Calculated properties

Crystal & System & Functional & Remark & Result \\
\hline
α-cristobalite SiO2(101) with 4.9 NH2 per 100 Å² & etch step (*O)3SiF + H2O(g) → (*O)2SiF(OH) + *OH (H2O breaking the Si-O back bond), 1.63 nm² cell & r²SCAN+rVV10 & the surface is metastable, as it has a lower form & d(Si–O) of the new bond in the product 1.63 Å; d(O–H) of the new bond in the product 0.97 Å \\
monoclinic hafnia & W–C complex (W_Hf–C_O), charge -2, spin 1, on the O site with 4 Hf at a mean 2.20 Å, about C1 symmetry, nucleus: Hf with 6 O at 2.08 to 2.27 Å and 1 C at 2.16 Å, 3.26 Å from the atom with the most spin & r²SCAN on HSE06 geometries & hardly checked against measurements for such a metal; the isotropic part lacks core polarization & ¹⁷⁷Hf Fermi contact hyperfine interaction 20.4 MHz; ¹⁷⁷Hf dipolar HFC A_dip (A∥ = A_iso + 2A_dip) -0.54 MHz \\